atomic H adsorbed on Si(100)-(2×1), with one NH2 and one H on each dimer, and every NH2 on the same side of the row, θ = 0.85 nm⁻² by rev-vdW-DF2//r2SCAN+rVV10 (remark: not checked against measurements; a self-trapped state could be lower; the gap nearly closes, so it's sensitive to the cell and method) -> Ead (negative values indicate attraction to the surface) -1.65 eV, adsorption energy with respect to 1/2 H2(g) 0.78 eV